1. Ti<sub>5</sub>Si<sub>3</sub> (P6<sub>3</sub>/mcm), F<sub>i</sub>, HF and H<sub>2</sub> partial pressures of 1 bar each, compound formation neglected: r²SCAN+rVV10 on rescaled r²SCAN geometries (remark: not checked against measurements; beyond the dilute limit, so only a formal value) log10 of the equilibrium concentration of dissolved F in atoms per host atom at 100 °C 16.6, log10 of the equilibrium concentration of dissolved F in atoms per host atom at 400 °C 6.9, log10 of the equilibrium concentration of dissolved F in atoms per host atom at 800 °C 2.5